- (1 1 0) YLiS2 surface [I41/amd, No. 141], 9.5 Å slab: HSE06 mean distance to the nearest neighbour 2.561 Å, distance between the film's outermost nuclei 7.726 Å, shortest distance between two atoms 2.417 Å
- (1 1 0) Rh5Y4Ca surface [P4/mmm, No. 123], 4.8 Å slab: r²SCAN mean distance to the nearest neighbour 2.717 Å, distance between the film's outermost nuclei 2.686 Å, shortest distance between two atoms 2.619 Å
- (0 1 0) AlZr2Si2 surface [C2/c, No. 15], 7.8 Å slab: r²SCAN mean distance to the nearest neighbour 2.565 Å, distance between the film's outermost nuclei 6.598 Å, shortest distance between two atoms 2.392 Å
- (0 0 1) RuTa2 surface [I4/mmm, No. 139], 19.3 Å slab: r²SCAN mean distance to the nearest neighbour 2.721 Å, distance between the film's outermost nuclei 17.58 Å, shortest distance between two atoms 2.660 Å
- La2CuSn6 [Amm2], (010) surface, 6.7 Å film: r²SCAN mean distance to the nearest neighbour 2.846 Å, distance between the film's outermost nuclei 4.894 Å, shortest distance between two atoms 2.529 Å
- (0 0 1) GaPtBa surface [P213, No. 198], 13.6 Å slab: r²SCAN mean distance to the nearest neighbour 2.659 Å, distance between the film's outermost nuclei 11.96 Å, shortest distance between two atoms 2.390 Å
- AlSiP3 [Pnma], (001) surface, 12.1 Å film: r²SCAN mean distance to the nearest neighbour 2.240 Å, distance between the film's outermost nuclei 10.77 Å, shortest distance between two atoms 2.108 Å
- (11-20) RuWB4 surface [P-6m2, No. 187], 8.7 Å slab: r²SCAN mean distance to the nearest neighbour 1.897 Å, distance between the film's outermost nuclei 7.071 Å, shortest distance between two atoms 1.673 Å